First-principles data

PBEsol run on ScAuIn, (11-20) film, about 9 Å thick, with Al for the outermost In finished: average nearest-neighbor distance = 2.716 Å, thickness d from the bottommost to the topmost atom = 7.253 Å, nearest-neighbor distance between a substituted site and the rest of the film = 2.607 Å
LDA+U run on KMnF₃(100) slab (space group No. 11), 8.8 Å film (remark: not the ground state; doubtful: it includes the strain energy of another functional's geometry) finished: surface energy γ = 0.7 J m-2